Simulation summary

PdGeS in Pbca by DFT (r2SCAN) => volume 17.5 Å³/atom
AgGaSnSe4 in I-4 by r²SCAN+rVV10 => volume 26.7 Å³/atom